[PBEsol] Al₂GaInP₄ in Pm, ordered, space group Pm, 62% unlike pairs: volume = 21.5 Å³/atom